bare Ru(0001) versus amorphous HfO2 with 6.7 OH per nm², initial uptake of tetrakis(dimethylamido)hafnium after the inhibitor bis(dimethylamino)dimethylsilane (100 Pa; a layer with a one-molecule gap in each cell wherever it stays), precursor at 10 Pa by transition-state theory on optB88-vdW//r²SCAN+rVV10 (no better than guessing on published processes) (remark: r2SCAN+rVV10 missed its lab check on sticking probabilities; first steps on ideal surfaces, not a film's selectivity; one patch of a glass that a learned potential made; this approach missed its lab check on selectivity; uptake on HfO2 may be too high; uptake on Ru(0001) is rough) → decadic logarithm of the uptake rate ratio r(Ru(0001))/r(HfO2) at 150 °C -4.5, decadic logarithm of the uptake rate ratio r(Ru(0001))/r(HfO2) at 250 °C -5.7, decadic logarithm of the uptake rate ratio r(Ru(0001))/r(HfO2) at 350 °C -6.4